| formula | space group | case | theory | remark | magnetization M [μ_B/atom] |
|---|---|---|---|---|---|
| Bi1 O6 Ru2 Ti1 | R3 | - | DFT-PBEsol | - | 0.10 |
| Gd2 Li1 O6 Ru1 | P2$_{1}$/c | - | PBE+U | - | 0.00 |
| O3 Pb1 Ru1 | Pm$\bar{3}$m | - | DFT (LDA) | - | 0.10 |
| Y2Mn12P7 | P-6 | - | DFT-PBE | - | 0.76 |
| C1 Cr1 N1 Zr1 | R3m | -1.5% biaxial strain in the (0001) plane | r²SCAN+rVV10 | not the ground state | 0.67 |
| Co1 Cu2 | P$\bar{3}$m1 | on the lattice of PtCu2 | DFT-r2SCAN | - | 0.65 |
| Fe1 Ge2 Ni1 | Pmc2$_{1}$ | -1.5% biaxial strain in the (001) plane | DFT-PBE | - | 0.26 |
| Ba2 O6 Ru1 Ta1 | P4/mmm | +3% biaxial strain in the (001) plane | SCAN | - | 0.00 |